Calculated properties

HgTe₄Zn₃ (space group #8) by MACE-MPA-0 (machine-learned potential) (remark: without LO-TO splitting) -> highest zone-center phonon frequency 164 cm-1
gallium phosphide (GaP) (space group #194), under an applied pressure of 1.5 GPa by GFN1-xTB (tight binding) -> bulk modulus 40 GPa; vs observed: GaP (F-43m) at ambient pressure: bulk modulus = 88.8 GPa
In2TeS (space group Ima2), +1% uniaxial strain along [100] by MACE-MPA-0 (machine-learned potential) (remark: doubtful: it relaxed to a cell whose proportions differ from the given one's by over 8%) -> energy relative to the unstrained cell 0.468 meV/atom, uniaxial stress, positive in tension 0.466 GPa
zirconium silicate (ZrSiO₄) (space group #44), sheared by +3.6% between the [100] and [001] axes by PBE -> calculated band gap 4.86 eV; vs observed: unstrained ZrSiO4 (amorphous): band gap = 6.0 eV
Cl₈InTa (space group #3) by LAK (remark: doubtful: it includes the strain energy of another functional's geometry) -> formation energy -1.56 eV/atom
AlN₂W (space group #156) by rSCAN -> volume 11.0 Å³/atom
Al₇NbRh₃W (space group #149) by PET-OMAD-S (machine-learned potential) (remark: without LO-TO splitting) -> highest zone-center phonon frequency 378 cm-1
zinc silicon nitride (ZnSiN₂) (space group #187) by LDA -> formation energy 0.08 eV/atom
2H-GeSi, +2% [1-100] uniaxial strain by PET-MAD-S 1.6 (machine-learned potential) -> volume 21.6 Å³/atom
BaNb₂O₆Sr (space group #225), under biaxial strain of -2.25% in the (001) plane, other dimensions fixed by MACE-MPA-0 (machine-learned potential) -> energy relative to the unstrained cell 19.16 meV/atom, mean in-plane stress, positive in tension -10.58 GPa
CuO₂Zn (space group #156) by MACE-MPA-0 (machine-learned potential) (remark: without LO-TO splitting) -> highest zone-center phonon frequency 441 cm-1
Cu₃HfSe₄Tl (space group #215) by PBEsol (remark: without LO-TO splitting) -> highest zone-center phonon frequency 282 cm-1